DFT results

Formula; Symmetry; Theory; Result
rhombohedral Al4O11As2; R32; r2SCAN+D4; energy cost of exfoliation per unit area (ΔE_exf) 31.3 meV Å⁻²
orthorhombic AlDyB4; Pbam; r²SCAN; "shear modulus 163 GPa; tensile modulus 378 GPa"